compound	symmetry	case	method	C_Q(¹⁴N) [MHz]	atomic spin population (Voronoi partitioning) [electrons]
wurtzite AlN	P6_3mc	Os_{Al}, charge +3, spin 1, about C3v symmetry, nucleus: N with 1 Os at 1.90 Å and 3 Al at 2.01 Å, 1.9 Å from the atom with the most spin	r²SCAN on HSE06 geometries	2.04	0.184